- SnBiSbTe4 [R3m, no. 160], 2D slab, 2-layer: rVV10 energy of cleavage 0.43 J/m²
- SnGeSe2 [P21/m, no. 11], 2D slab, 1-layer: rev-vdW-DF2 energy of cleavage 0.49 J/m²
- W2MoS4Se2 [Cm, no. 8], 2D slab, 1-layer: MACE-MPA-0+D3(BJ) (machine-learned potential) energy of cleavage 0.53 J/m²
- r-BN, 2D slab, 3-layer: r2SCAN+rVV10 energy of cleavage 0.41 J/m²